r2SCAN+rVV10 run on MeOH adsorbed on 4H-SiC(0001), with one OH on each top Si atom, non-dissociative adsorption, θ = 1.02 nm⁻² (remark: not checked against measurements; an idealized termination) finished: adsorption energy (negative if bound) = -0.52 eV
RPBE-D3//r2SCAN+rVV10 run on HNEtMe adsorbed on Si(100)-(2×1), with one H on each dimer atom, non-dissociative adsorption, θ = 0.85 nm⁻² (remark: not checked against measurements) finished: adsorption energy (negative if bound) = -0.30 eV
HSE06-D3//r2SCAN+rVV10 run on EtI adsorbed on hydroxylated anatase TiO2(001), with 4.7 terminal OH per nm², non-dissociative adsorption, θ = 0.78 nm⁻² (remark: not checked against measurements; the real surface's reconstruction is left out) finished: adsorption energy (negative if bound) = -0.68 eV
rev-vdW-DF2 run on HF adspecies on the Si termination of NbSi₂(10-12) (remark: this method missed its lab check) finished: adsorption energy E_ads (negative = bound) = -0.21 eV
r2SCAN+rVV10 run on WCl₅ adsorbate on the clean (111) surface of rhodium, non-dissociative adsorption, θ = 1.01 nm⁻² (remark: this method missed its lab check; the clean slab may have lower forms; at best metastable, as a reacted form is lower in r2SCAN+rVV10) finished: adsorption energy (negative if bound) = -4.59 eV
ωB97M-V//r2SCAN+rVV10 run on Ti(OiPr)4 adsorbed on a free monolayer of MoS2, with one top S in 16 missing, coverage 0.72 per nm², intact (remark: not checked against measurements) finished: adsorption energy (negative if bound) = -1.32 eV
rev-vdW-DF2//r2SCAN+rVV10 run on EtI adsorbed on diamond(100)-(2×1), with one H on each dimer atom, non-dissociative adsorption, θ = 0.99 nm⁻² (remark: not checked against measurements) finished: adsorption energy (negative if bound) = -0.31 eV
ωB97M-V//r2SCAN+rVV10 run on TiCl₄ on freestanding 1L-WSe₂, non-dissociative adsorption, θ = 0.66 nm⁻² (remark: not checked against measurements) finished: adsorption energy (negative if bound) = -0.51 eV
RPBE run on atomic H adsorbed on bare RuO2(110), coverage 0.85 per nm² (remark: the same calculation in r2SCAN+rVV10 missed its lab check; the slab's magnetism is unchecked) finished: adsorption energy (negative if bound) = -3.21 eV, adsorption energy using one-half the total energy of free H₂ as the zero = -0.93 eV
rev-vdW-DF2 run on atomic H adsorbed on Mo(110), with half a layer of O in threefold hollows (2×1), coverage of 0.89 nm⁻² (remark: not checked against measurements) finished: adsorption energy (negative if bound) = -2.82 eV, adsorption energy using one-half the total energy of free H₂ as the zero = -0.39 eV
RPBE-D3//r2SCAN+rVV10 run on trisilylamine adsorbed on hydroxylated wurtzite ZnO(10-10), with 3.0 terminal OH, 3.0 bridging OH and 3.0 H2O per nm², non-dissociative adsorption, θ = 0.75 nm⁻² (remark: not checked against measurements; at best metastable, as a reacted form is lower in r2SCAN+rVV10) finished: adsorption energy (negative if bound) = -0.62 eV
r2SCAN+rVV10//rev-vdW-DF2 run on Al[MeC(NiPr)2]I2 adsorbed on AlCo-terminated CoAl(110), iPr-amd: N,N'-diisopropylacetamidinate (remark: the same calculation in rev-vdW-DF2 missed its lab check; an adsorbate has partly split; the slab's lower magnetic state isn't used) finished: adsorption energy E_ads (negative = bound) = -3.95 eV, E_form (ref. Al(s), CH₄(g), NH₃(g), HI(g), H₂(g)) = 0.03 eV
HSE06-D3//r2SCAN+rVV10 run on WF₆* on bixbyite Y₂O₃(111) fluorinated with 3.1 bridging F per nm², non-dissociative adsorption, θ = 0.52 nm⁻² (remark: not checked against measurements) finished: adsorption energy (negative if bound) = -2.79 eV
rev-vdW-DF2 run on TiCl₄ bound to the Si-terminated (210) face of TiSi (unit cell with b < c < a) (remark: this method missed its lab check) finished: adsorption energy E_ads (negative = bound) = -2.41 eV, formation energy, ΔE_form, using solid Ti, HCl gas and H₂ gas as references = -7.21 eV
r2SCAN+rVV10 run on benzotriazole adsorbed on dried amorphous SiO2, with strained, exposed Si and 1.4 free OH per nm², coverage 0.69 per nm², intact (remark: this method missed its lab check; one small patch, and a learned potential made the glass; the surface is metastable, as it has a lower form) finished: adsorption energy (negative if bound) = -1.74 eV
HSE06-D3//r2SCAN+rVV10 run on adsorbed CO₂ on clean MgO(100), non-dissociative adsorption, θ = 0.71 nm⁻² finished: adsorption energy (negative if bound) = -0.87 eV